C2 N2 Nb3 Ti1 (I4/mmm, No. 139), (100) surface plane, 8.8-Å-thick slab | optB88-vdW | workfunction 3.41 eV
NiS2 (Pnnm), (100) surface, 13.6 Å film | HSE | workfunction 5.26 eV
Fe1 P1 Ti1 (P6̄2m, No. 189), (101̄0) surface plane, 5.1-Å-thick slab | GGA-PBEsol | workfunction 3.63 eV
Co1 Pd2 Ti3 (P4/mmm, No. 123), (110) surface plane, 7.9-Å-thick slab | GGA-PBEsol | workfunction 4.11 eV
Ti2NbGe6 (C222), (001) surface, 13.5 Å film | GGA-PBEsol | workfunction 4.11 eV
Cu1 Hf1 Si2, film with its surfaces parallel to the (100) planes, thickness of about 7 Å, with substitution of the outermost Cu by Ni | HSE | workfunction 4.34 eV
RhPt3In (Cmcm), (001) surface, 3.9 Å film | GGA-PBEsol | workfunction 5.14 eV
Nb1 Ru5 (Cmmm, No. 65), (100) surface plane, 3.8-Å-thick slab | r²SCAN | workfunction 4.37 eV
In1 Li2 Ni1 (F4̄3m, No. 216), (110) surface plane, 4.3-Å-thick slab | r²SCAN | workfunction 3.59 eV
In (P63/m), (11-20) surface, 8.8 Å film | HSE | workfunction 3.82 eV; vs experiment: In (tetragonal, I4/mmm): work function = 4.12 eV
C2 Se1 Sn1 Ti4 (P6̄m2, No. 187), (112̄0) surface plane, 8.0-Å-thick slab | r²SCAN+rVV10 | workfunction 3.91 eV
Ag1 Y3 Zn2 (P4/mmm, No. 123), (101) surface plane, 13.4-Å-thick slab | HSE | workfunction 3.37 eV
ordered W₀.₅Mo₀.₅Ge₂ (Cmmm, No. 65), (010) surface plane, 12.3-Å-thick slab | GGA-PBEsol | workfunction 4.48 eV
RuRh2Pd (P4/mmm), (110) surface, 5.7 Å film | optB88-vdW | workfunction 5.01 eV
Co1 Ni1 Pt2 (R3̄m, No. 166), (112̄0) surface plane, 8.0-Å-thick slab | HISS | workfunction 4.56 eV
Au2Cu8Si, (100) film, about 13 Å thick (on the ordered crystal's own axes), with Pt for the outermost Au | GGA-PBEsol | workfunction 4.98 eV
Fe3As (P63/mmc), (10-10) surface, 8.7 Å film | optB86b-vdW | workfunction 4.70 eV
Mo1 Ta1 W2, film with its surfaces parallel to the (010) planes, around 11 Å in thickness, indices relative to the ordered structure's axes, outermost Mo exchanged for Nb | LDA | workfunction 4.93 eV
Ca3Mg2Al, (110) film, about 11 Å thick, with Sr for the outermost Ca | GGA-PBEsol | workfunction 2.69 eV
Cr1 Ni1 P1 (Pnma, No. 62), (001) surface plane, 6.7-Å-thick slab | optPBE-vdW (remark: not the ground state) | workfunction 4.55 eV
Ca1 Ni2 (P6₃/mmc, No. 194), (101̄0) surface plane, 4.3-Å-thick slab | HSE03 (remark: doubtful) | workfunction 2.69 eV
B1 Te4 Zr4 (C2/m, No. 12), (010) surface plane, 7.5-Å-thick slab | r²SCAN | workfunction 4.13 eV
ordered Ga₀.₇Al₀.₃ (C2/m, No. 12), (110) surface plane, 7.7-Å-thick slab | r²SCAN | workfunction 4.50 eV
Cr1 Ta4, film with its surfaces parallel to the (100) planes, t_film ≈ 7 Å, surface ∥ parent {210}_cubic, outermost Ta → Hf | r²SCAN | workfunction 3.61 eV